First-principles data

We ran r2SCAN on a rhodium dopant on a copper site (Rh_Cu) in wurtz-stannite Cu2CdSiS4 (substitution level 1/8) and found that its net spin magnetisation per cell is 2 Bohr magnetons and its maximum local spin moment is 1.229 Bohr magnetons.